DFT results

Al self-interstitial migration along the CsCl-type IrAl Σ3[11̄0](112) STGB; DFT-PBEsol (remark: not checked against measurements; a path might leave an antisite behind; may depend on the cell's width); migration barrier in the easiest direction minus the bulk's, plus the segregation energy: -2.29 eV
ZrCl₄ on bare germanium(111), (2×2) with adatoms and rest atoms, coverage 0.60 per nm², intact; ωB97M-V//r2SCAN+rVV10 (remark: the same calculation in r2SCAN+rVV10 missed its lab check); adsorption energy (negative if bound): -1.22 eV
pristine Ag(111), ordered monolayer of the carboxylic acid C11H5F17O2 (R-COOH → RCOO* + ½ H2, R = 1H,1H,2H,2H-perfluorodecyl), 2.78 molecules per nm², 1 per cell; rev-vdW-DF2 (remark: this kind of calculation missed its lab check; such changes were mostly too negative); work function shift relative to the uncoated surface: 1.25 eV
chlorinated monoclinic HfO2(-111), with 9.2 Cl per nm², ligand transfer Cl* + Zn(CH3)2 → CH3* + ZnCl(CH3), which hands CH3 to a top Hf atom (originally bonded to 4 O and 3 Cl), 1.31 nm² cell; RPBE//r2SCAN+rVV10 (remark: r2SCAN+rVV10 missed its lab check on barriers; includes the strain of a crowded layer; the product has a lower form); maximum energy climb along the path through desorption, from any state to a later one: 1.69 eV
amorphous phase of In-Ga-Zn-O with 2:1:2 cation stoichiometry, O atom (neighbours Zn at 1.95 Å (which has 4 O), Ga at 2.02 Å (4 O), In at 2.18 Å (5 O), Zn at 2.23 Å (4 O); 2.81 Å from the defect) at an O vacancy holding one H (charge +1; as H on metal; the missing O was bonded to 1 Ga and 3 Zn; nearest metals Zn at 2.0 Å, Zn at 2.2 Å, Ga at 2.3 Å, Zn at 2.7 Å and Zn at 3.3 Å); HSE06 ΔSCF on r2SCAN geometries (remark: not checked against measurements; a learned potential made the glass; without the cell's charged background, about 0.2 eV higher per unit of positive charge); XPS chemical shift ΔEb of the O 1s level relative to its mean in the defect-free film: 0.78 eV
β-gallium oxide in C2/m, monoclinic, point defect Pd_Ga, charge +1, on the Ga site with 6 O at 1.94 to 2.07 Å, atom: Ga with 6 O at 1.91 to 2.12 Å, 3.1 Å from the defect; DFT (r2SCAN); ground-state partial charge on gallium from Bader analysis: 1.99 e; defect-induced change in the Bader charge on gallium: -0.01 e
In₂O₃ glass, reaction In-O + NH3 → In-NH2 + H-O of one molecule with one In-O bond, at one 2.21 Å bond picked for a low transition state, with the attacked In bonded to 5 O, and the leaving O to 4 In at angles of 86°, 94° and 146° to the bond; PBE0-D3(BJ) on r2SCAN+rVV10 geometries (remark: barely checked against measurements; a learned potential made the glass; other bonds change too; probably about 0.2 eV too low, to judge by coupled cluster on molecules; the search is unsure in glasses with a metal); ΔE‡ relative to the molecule's lowest minimum beside the bond: 0.28 eV
bare Mo(110), C atom (bonded to O and Co) of intact adsorbed Co(CO)3(NO), coverage 0.89 per nm²; RPBE ΔSCF on r2SCAN+rVV10 geometries (remark: not checked against measurements); C 1s CLS with the bare substrate's work function added, vs. gaseous Co(CO)₃(NO) (C site bonded to O and Co): -3.38 eV
reactant complex of the gas-phase oxidative addition Ru(acac)2(CO) + CH3OH → RuH(CH3O)(acac)2(CO), singlet; acac: acetylacetonate; PW6B95-D3(BJ)//ωB97X-D3(BJ) (remark: not checked against measurements); ΔH_298 with respect to the isolated reactants: -74.2 kJ mol⁻¹
β-Si₃N₄ (101̄0) slab, initially bare and then modified by exchanging 2 N for 3 O (0.8 per nm²), recoil ejection of SiO from the surface, kick along the outward normal to the group SiO as a whole with ligands that it shared with its neighbours, which has 3 Si-N and 1 O-Si bonds to the surface and whose Si lies 1.21 Å below the highest atom, 1.32 nm² cell at 0 K; r2SCAN molecular dynamics (remark: not checked against measurements; the threshold for a recoil of one of its atoms alone could be quite different); threshold recoil energy Eth: 14.2 eV; threshold recoil energy as a multiple of the removal energy without relaxation: 1.18
niobium disilicide (NbSi₂) in P6₂22, hexagonal, point defect Agᵢ; PBEsol on r2SCAN geometries (remark: not checked against measurements); solution energy of Ag relative to bulk Ag: 4.84 eV
substitutional Cl on the O site in amorphous In-Ga-O (In:Ga = 1:1), Fermi level at the conduction band minimum, against ½Cl2 and ½O2; hybrid DFT (HSE06) (remark: a learned potential made the glass; not checked against measurements); standard deviation of the formation energy over sites, charge state +1: 0.34 eV
tantalum nitride (TaN) in P6̄m2, hexagonal, cleavage along a (101̄0) plane doped with Pd at Ta sites, WC-type structure, 2.95 Pd per nm² or 1 per 4 primitive cells of the plane, neutral cell, cut between atomic planes 1.70 Å apart, with N outermost on one side and Ta on the other; DFT (r2SCAN) (remark: r2SCAN probably overstates the clean faces' magnetism); decohesion stress at 2.2 Å opening without atomic relaxation: 2.54 GPa
the reaction SiH3N(CH3)2* → N(CH3)2* + SiH3* on Si-terminated TaSi2(10-12) precovered with 3.9 N(CH3)2 per nm², 1.53 nm² cell; rev-vdW-DF2 (remark: this method missed its lab check on clean surfaces' barriers; an adsorbed state may be short-lived; it may split as it lands; the barrier may be far too high, as the path may not begin at the reactant's lowest pose; the layer rearranges into a higher form than its reference, and a lower one may exist; a lower path, on which other bonds change too, may exist); forward barrier Ea,fwd, referenced to the adsorbed reactant: 1.13 eV
silicon (Si) in Fd3̄m, cubic, V at an Si lattice site, negative Frank partial (vacancy type),, Burgers vector 1/3⟨111⟩, line along ⟨110⟩, fault plane (111), core structure: 5/7 ring, with every atom fourfold, one defect per 15.4 Å of line; dielectric-dependent r2SCAN hybrid on r2SCAN geometries (remark: the same calculation in r2SCAN missed its lab check); dislocation binding energy with the Fermi level at the middle of the band gap, positive if attractive, defect charge -1 in the bulk and 0 at the dislocation core: 1.92 eV
3C-SiC crystal (F-43m) with 3.0×10²¹ zinc atoms per cubic centimeter incorporated on 6.25% of its carbon sites, periodic array of neutral dopants, at the undoped r2SCAN lattice, no spin-orbit coupling; LAK on r2SCAN geometries (remark: not checked against measurements; the valence band edge is ill-defined); calculated mean position of the second-lowest minority-spin-channel impurity band within the gap with respect to the valence-band top: 2.03 eV; calculated second-lowest minority-spin in-gap impurity band bottom relative to the VBM: 1.71 eV; calculated upper edge of the second-lowest minority-spin in-gap impurity band relative to the VBM: 2.47 eV; filling fraction of the second-lowest in-gap impurity band in the minority-spin channel: 16 %; fraction on Zn of the second-lowest minority-spin impurity band in the band gap: 29 %; share of the second-lowest minority-spin intragap impurity band carried by the host atoms adjacent to the Zn dopant: 31 %
MgO₂Zn in Pmc2₁, orthorhombic, point defect Ir_Zn, an ordered alloy; hybrid DFT (HSE06) (remark: spin-orbit coupling matters here, and is left out; less sure for a partly filled d or f shell; the host's gap may be too narrow); E(3+/2+) - E_VBM: 0.69 eV; E_CBM - E(3+/2+): 3.18 eV; E(2+/+) - E_VBM: 1.70 eV; E_CBM - E(2+/+): 2.16 eV; E(+/0) - E_VBM: 2.90 eV; E_CBM - E(+/0): 0.96 eV
EtOH adsorbed on GaAs(100)-(2×2), ending in As dimers with one H each, coverage 0.78 per nm², intact; RPBE-D3//r2SCAN+rVV10 (remark: not checked against measurements); adsorption energy (negative if bound): -0.40 eV
gas-phase dissociative ionization e⁻ + ZrH(vinyl)3 → Zr(vinyl)3 + H⁺ + 2 e⁻; ωB97M-V//ωB97X-D3(BJ) (remark: not checked against measurements); 0 K thermochemical limit for the reaction: 16.47 eV
single Ru adatom on the Ta_0.75Co_0.25 top layer of Ta(110); r2SCAN+rVV10 (remark: not checked against measurements; the adatom is metastable, as it's lower once it enters or rearranges the surface; it may sink or react before it hops; it's partly embedded in the top layer; the slab's magnetism may be an artefact; the added element's arrangement is assumed); adatom migration barrier for hopping in the most favourable direction: 1.133 eV; surface exchange barrier: 0.269 eV
the aqueous cleavage of the Al-N bond of Al(OH)F(H2O)-NHAl(OH)2(H2O) (a cluster model of AlN) by HCl, 3 further explicit waters, etchant at 1 mol/L, its parts already together, a path on which the metal first binds the new group; ωB97M-V/SMD//B3LYP-D4 (remark: this method missed its lab check; the metal has fewer neighbors than in many solids, so may react far more easily than its film; the metal may hold too few waters; ωB97M-V's barriers on metals are below measured ones; forms with a further bridge, which can be much lower, were left out); Gibbs free energy barrier at 25 °C (largest rise from the reactants or any preceding minimum): 87.6 kJ mol⁻¹; lg(k/s⁻¹) per bond from Eyring theory at 25 °C and c(preassociated etchant) = 1 mol/L: -2.6
reaction AlH2(Cp)* → AlH2* + (Cp)* on Al-terminated Ni2Al3(10-11); harmonic transition-state theory on rev-vdW-DF2 (remark: this method missed its lab check on barriers; an adsorbate's ring lies on the surface, and has nearly left its metal; an earlier saddle may be higher; no saddle was found on the path); log10(k1/s⁻¹), forward step, T = 200 °C: 12.2; log10(k1/s⁻¹), forward step, T = 300 °C: 12.7; log10(k1/s⁻¹), forward step, T = 400 °C: 13.1
amorphous In-Ga oxide (In:Ga = 3:1), In atom (with a share of the trapped electrons; neighbours O at 2.08, 2.12, 2.17, 2.26 and 2.28 Å; nearest metal In at 2.71 Å; 2.68 Å from the defect) at interstitial H (charge -1; as a hydroxyl; nearest metals In at 2.4 Å, Ga at 2.6 Å, In at 2.6 Å, In at 2.7 Å and In at 2.8 Å); HSE06 on r2SCAN geometries (remark: such values missed their lab check, which had only other elements; a learned potential made the glass; it may ionize in a larger cell; metals trap two of the electrons, and in HSE06 such forms are almost never as stable as charge +1); C_Q(¹¹⁵In): -212 MHz; asymmetry parameter η of the electric field gradient tensor: 0.28
aluminum arsenide (AlAs) in F4̄3m, cubic, Al PKA, bonded to 4 As, 144-atom cell at 0 K, kicked about 3° off [111], 3° from pointing at a bonded neighbour, on a line that passes 0.1 Å from the As atom 2.5 Å ahead, one trajectory after a recoil of 24.8 eV; r2SCAN molecular dynamics; PKA displacement at t = 409.22 fs: 4.60 Å; PKA displacement at t = 608.88 fs: 5.14 Å
solid Pb(C12H20P)2 (C12H20P has SMILES CC(C)(C)c1ccc(C(C)(C)C)[p-]1), molecular crystal, space group P21/c, 8 formula units per primitive cell, an ordered model of a disordered crystal; r2SCAN+rVV10//rev-vdW-DF2 (remark: the same calculation in rev-vdW-DF2 missed its lab check on differences between like compounds); ΔE_sub (static, no vibrations): 143.3 kJ mol⁻¹; ΔH_subl at 298 K (est., static energy less 2RT): 138.3 kJ mol⁻¹
additional C atom in a-Mo₂C, mean over cells, at the highest saddle of the easiest endless path; DFT (r2SCAN) (remark: a learned potential made the glass); d_min(C–host): 1.58 Å; number of host atoms coordinating C: 5.3
Al(N(CH3)2)Br2 adsorbed on Al-terminated D023-ZrAl3(110); detailed balance with unit sticking on rev-vdW-DF2 (remark: this method missed its lab check on binding energies); lg(k_des/s⁻¹) at T = 200 °C: -10.3; lg(k_des/s⁻¹) at T = 300 °C: -5.3; lg(k_des/s⁻¹) at T = 400 °C: -1.9
amorphous In-Ga-Zn oxide (In:Ga:Zn = 1:3:6), In atom (bonded to 5 O; to 6 O without the defect; 2.46 Å from the defect) at an O vacancy holding one H (charge +1; as H on metal; the missing O was bonded to 3 In and 1 Zn; nearest metals In at 2.2 Å, In at 2.5 Å, Zn at 2.5 Å, In at 2.5 Å and In at 3.0 Å); LAK on r2SCAN geometries (remark: such values missed their lab check, which had only other elements; a learned potential made the glass); C_Q(¹¹⁵In): -209 MHz
4H-SiC(0001):OH (1 OH per top Si), band of the bend of OH bonded to Hf and Si (mixed with the rock of CH3 bonded to N; the lower in wavenumber of 2 such; one mode per cell) at the reacting site after the step O-H* + Hf(NMe2)4 → O-Hf(NMe2)3* + HNMe2, 1.0 nm² cell; r2SCAN+rVV10 (remark: an idealized termination; the product may have lower forms); harmonic frequency: 1078 cm-1; harmonic frequency ω of the deuterated analog (D for H): 813 cm-1
amorphous oxide of Ga and Zn in the atomic ratio 5:1, Ga atom (bonded to 5 O; 2.85 Å from the defect) at interstitial H (charge +1; as a hydroxyl; nearest metals Ga at 2.4 Å, Ga at 2.5 Å, Ga at 2.9 Å, Ga at 3.1 Å and Zn at 3.3 Å); HSE06 on r2SCAN geometries (remark: such values missed their lab check; a learned potential made the glass); ⁷¹Ga quadrupolar coupling constant C_Q: 23.7 MHz
N on O's site near the interface of amorphous Al2O3 on amorphous InGa3Zn2O8, 2.5 Å into the amorphous InGa3Zn2O8 from interface 1, at a site bonded to 2 Ga + 2 Zn; hybrid DFT (HSE06) (remark: one site in one model; includes a wider rearrangement of the stack; not converged with the cell's size; an unsure charge correction; this method missed its lab check); effective electron correlation energy, U_eff, of the defect in charge state +4: -0.42 eV; effective electron correlation energy, U_eff, of the defect in charge state +3: -0.40 eV; effective electron correlation energy, U_eff, of the defect in charge state +2: 0.49 eV; effective electron correlation energy, U_eff, of the defect in charge state +1: -0.47 eV
the reaction H2O2* → 2 OH* on Rh(111) precovered with 1.9 (MeCp) per nm², 1.57 nm² cell; rev-vdW-DF2 (remark: not checked against measurements); ΔrE for separately adsorbed species: -2.77 eV